DFT results

At the r2SCAN meta-GGA level, the (100) surface of YVB4 in Pbam (ending in B (out of YVB2) over B, YVB (out of YVB2) and B) shows a surface energy of 2.9 J/m2. In experiments on the (111) surface of Cu (Fm-3m), the work function is 4.85 eV ((111) face). According to r2SCAN meta-GGA, the (111) facet of Cu in Fm3̄m (Cu termination above Cu) has a work function of 4.9 eV. At the r2SCAN meta-GGA level, the (001) facet of Ba-Mg-In compound BaMgIn₁₁ in C2/m (a half layer of BaIn₂ termination above 2 In) shows a surface energy of 0.4 J/m2. At the r2SCAN meta-GGA level, the (010) facet of barium magnesium titanium oxide (BaMg₂Ti₂O₇) in Imm2 (a half layer of BaO termination above TiO₂) shows an outer atoms move out from slab middle (Ba) of -0.29 Å and an outer atoms move out from slab middle (O) of -0.09 Å.